{"formula": "magnesium gallium selenide", "sg": "I-4, tetragonal", "xc": "r²SCAN", "formation energy from the elements [eV per atom]": -0.94}
{"formula": "Ba2As", "sg": "P-3m1", "xc": "r2SCAN+rVV10", "ρ [g/cm³]": 3.67, "decomposition energy ΔE_d (compound minus competing phases) [meV per atom]": 75, "cohesive energy [eV per atom]": 3.57, "Fermi-level density of states [per eV per atom]": 0.48}
{"formula": "neodymium chromite", "sg": "Pnma, orthorhombic", "xc": "HSE06", "remark": "4f moments left out", "largest site-resolved magnetic moment [Bohr magnetons]": 2.40, "magnetisation μ_0M [T]": 0.00, "energy change from FM to the most stable non-FM ordering [meV per magnetic atom]": -47, "experiment": "ordered moment 2.6 μB (orthorhombic perovskite, for Cr, neutron diffraction)"}
{"formula": "F5 Mo1 V1", "sg": "C2/c, monoclinic", "xc": "r2SCAN+U", "V/N [Å³/atom]": 17.3}